{"formula": "LiZr2O2", "sg": "R-3m, No. 166", "xc": "r2SCAN", "volume [Å³ per atom]": 14}
{"formula": "ordered ZrSe0.75S1.25", "sg": "R3m, No. 160", "case": "silver interstitial", "xc": "r2SCAN+rVV10", "volume that one added Ag atom takes up [Å³]": 10.1, "change of the cell's net moment with one Ag atom added [μB]": 0.00}
{"formula": "Ta6W5Bi2", "sg": "I4/mmm, No. 139", "xc": "r2SCAN", "density [g/cm³]": 16.17, "energy above competing phases [meV/atom]": 58, "cohesive energy [eV/atom]": 7.11, "states at Fermi level [per eV per atom]": 0.65}
{"formula": "Ba4LaAsS4", "sg": "I4/m, No. 87", "xc": "HSE06", "calculated least direct gap [eV]": 1.51, "calculated band gap with spin-orbit coupling [eV]": 1.49}